With MACE-MPA-0 (machine-learned potential), we obtain for PdRu (C2/m) an energy of mixing from Ru and Pd in the P63/mmc structure of 213.9 meV/atom.